PET-OMat-S (machine-learned potential) predicts that HfCo6Ge6 (space group P6/mmm) has a volume per atom of 13.2 Å³ per atom.
DFT-PBEsol gives Sr2HfTaO6 (space group I4/m) a DOS near EF (about ±0.2 eV) of 0.213 states/eV per atom.